RPBE//rev-vdW-DF2 gives the dissociation of adsorbed Mo(NH3)Br2 into adsorbed Mo(NH3)Br and Br on Mo/N-terminated β-Mo2N(001) an activation barrier from the adsorbed reactant of 0.59 eV.
ωB97M(2) with measured sublimation enthalpies gives the reaction Ir(acac)3(g) + 9/2 CH3CH2OH(g) → Ir(s) + 21/2 CH3CHO(g) + 3/2 C2H4(g) (acac: acetylacetonate) (remark: the same calculation in ωB97M-V missed its lab check) a reaction enthalpy at 298 K of 5.36 eV.
r2SCAN+rVV10+SOC gives Ta_Mo defect in a free-standing 2H-MoSe2 monolayer (remark: such values missed their lab check) a transition level above valence band (0/-1) of 0.40 eV, a transition level below conduction band (0/-1) of 1.06 eV and a transition level relative to the vacuum level (0/-1) of -5.08 eV.
dielectric-dependent range-separated hybrid r2SCAN gives substitutional Si on the Hf site in freestanding 1T-HfS2 monolayer (remark: such values missed their lab check) a transition level above valence band (+2/0) of 0.60 eV, a transition level below conduction band (+2/0) of 2.46 eV and a transition level relative to the vacuum level (+2/0) of -6.90 eV.
hybrid DFT (HSE06) gives near-interfacial V_O defect containing 2 added H atoms, a-Al2O3 on a-In3GaZn2O8 (5.2 Å deep in a-Al2O3, measured from interface 1) (remark: one site in one model; a nearby site is lower; a lower state of another sort isn't counted; a lower structure may be missing; not checked against measurements) a binding energy (positive if bound) relative to 2 free H atoms (charge +2 before and after) of 5.32 eV and a binding energy (positive if bound) relative to 2 free H atoms (Fermi level at the CBM of amorphous In3GaZn2O8) of 5.32 eV.
r2SCAN+SOC + Boltzmann transport with a constant mean free path gives cubic platinum bismuth sulfide (Pt3Bi2S2) (space group I213) (r2SCAN lattice parameters and atomic positions) (remark: not checked against measurements) a transverse orbital magnetoresistance Δρ/ρ (averaged over three axes, with field times mean free path at 100 T nm) of 1.7 %, a transverse orbital magnetoresistance Δρ/ρ (averaged over three axes, with field times mean free path at 1000 T nm) of 55 %, a longitudinal orbital magnetoresistance Δρ/ρ (averaged over three axes, with field times mean free path at 100 T nm) of 1.3 % and a longitudinal orbital magnetoresistance Δρ/ρ (averaged over three axes, with field times mean free path at 1000 T nm) of 25 %.
r2SCAN+rVV10 gives polar orthorhombic (Pca21) HfO2 with Al on 6.25% of the cation sites, Ti on 3.12% of the cation sites and compensating vacancies on 1.56% of the O sites (stress-free, one quasi-random Hf29Al2TiO63 cell, uniform polarization reversal with the polar and spacer layers swapping roles) (remark: not checked against measurements) a switching barrier of 66.5 meV per formula unit, an energy of the reversed state relative to the start, with the dopants left in place of 19.8 meV per formula unit and a spontaneous polarization (half the charge switched along c) of 43.5 μC/cm².
r2SCAN ΔSCF gives an O atom (neighbours Ga at 1.90 Å (which has 4 O), Ga at 1.95 Å (4 O), Zn at 2.09 Å (4 O), In at 2.27 Å (2 O); 2.98 Å from the defect) at an O vacancy holding one H (charge -1; as H on metal; the missing O was bonded to 2 In and 2 Zn; nearest metals Zn at 1.7 Å, Zn at 1.9 Å, In at 2.7 Å, In at 2.7 Å and Ga at 3.2 Å) in InGaZnO4 (amorphous, quench rate = 270 K/ps) (remark: not checked against measurements; a learned potential made the glass; metals trap two of the electrons, and in HSE06 such forms are almost never as stable as charge +1; includes a lasting rearrangement of the glass; without the cell's charged background, about 0.2 eV higher per unit of positive charge) a core-level O 1s binding-energy shift (relative to its element's mean in the defect-free film) of 0.81 eV.
r2SCAN+SOC predicts that orthorhombic tantalum iron phosphide (TaFeP) (space group Pnma) (r2SCAN-optimized geometry with lattice parameters b < a < c) has a product ρλ of resistivity and mean free path (constant mean free path, along a) of 50.2 ×10⁻¹⁶ Ω m², a product ρλ of resistivity and mean free path (constant mean free path, along b) of 32.1 ×10⁻¹⁶ Ω m², a product ρλ of resistivity and mean free path (constant mean free path, along c) of 42.0 ×10⁻¹⁶ Ω m² and a product ρλ of resistivity and mean free path (constant mean free path, from the conductivity's mean over directions) of 40.0 ×10⁻¹⁶ Ω m².
r2SCAN with HSE06 band edges gives an iridium dopant on a silicon site in beta-Si3N4 (space group P63/m) (μi = μi(pure element) for every species) (remark: not checked against measurements) a formation energy with Fermi level in mid gap of 7.94 eV and a most stable charge with Fermi level in mid gap of 0.00 e.
ωB97X-D3(BJ) gives gaseous IrOBr (name: bromooxoiridium) a zero-point energy of 0.090 eV.
HSE06 ΔSCF on r2SCAN geometries gives an O atom (neighbours Ga at 1.90 Å (which has 5 O), In at 2.04 Å (5 O), In at 2.20 Å (6 O)) in non-crystalline In–Ga–Zn oxide with [In]:[Ga]:[Zn] = 3:1:2 (no defects, quench #2) (remark: not checked against measurements; a learned potential made the glass) a core-level O 1s binding-energy shift (relative to its element's mean in the defect-free film) of -0.17 eV.
r2SCAN + Boltzmann transport with a constant mean free path predicts that cubic lanthanum aluminum carbide (La3AlC) (space group Pm-3m) (r2SCAN lattice parameters and atomic positions) (remark: this method missed its lab check; the bands' parts of the mean Hall coefficient nearly cancel, so unequal scattering could change even its sign) has an ordinary weak-field Hall coefficient at 295 K (negative if electron-like) of 1.17 ×10⁻¹⁰ m³/C.
ωB97M-V//ωB97X-D3(BJ) gives dissociative electron attachment to gas-phase RuOBr4 yielding O⁻ and RuBr4 (remark: not checked against measurements; unsure, as CCSD(T) disagrees) a thermochemical threshold energy at 0 K of 1.54 eV.
LAK on r2SCAN geometries gives an H atom (neighbours Ga at 1.54 Å (which has 3 O); nearest O at 2.44 and 2.52 Å) at interstitial H (charge -1; as H on metal; nearest metals Ga at 1.5 Å, Zn at 2.5 Å, In at 2.5 Å, Ga at 3.0 Å and Zn at 3.4 Å) in amorphous In-Ga-Zn oxide (In:Ga:Zn = 1:3:2) (remark: such values missed their lab check, which had only other elements; a learned potential made the glass; usually not the lowest form at this charge) a quadrupole coupling C_Q of ²H of 0.085 MHz and a field-gradient asymmetry η of 0.12.
transition-state theory on ωB97M-V//r2SCAN+rVV10 predicts that the reaction [C2H3O2]* + AlMe2(OiPr) → Me* + [C2H3O2]AlMe(OiPr) (AlMe2(OiPr) = isopropoxodimethylaluminium) at a full inhibitor layer of acetic acid (bound by AcOH + OH* → C2H3O2* + H2O; 3.4 per nm²) on amorphous SiO2 film surface with an areal OH density of 4.1/nm² (1.45 nm² supercell, gas pressure 10 Pa) (remark: not checked against measurements; an unconfirmed saddle; one patch of a glass that a learned potential made; the slab has a lower form; with estimated vibrations) has a log10 of the rate constant of the reaction from the adsorbed state in s⁻¹ (250 °C) of -2.0.